Computed values

- C5H13KN2O9P2 (space group P-1): r2SCAN+rVV10 shifted to the HSE06 gap principal refractive index at 589 nm (18° from b) 1.56, index of refraction at 589 nm along a principal axis tilted 46° from a 1.64, RI at 589 nm (34° from the c axis) 1.66
- orthorhombic GdDySe2I2 (space group #25): r2SCAN+rVV10 shifted to the HSE06 gap real part of the refractive index for E ∥ a at 589 nm 2.47, b-axis refractive index at 589 nm 2.49, c-axis refractive index at 589 nm 2.34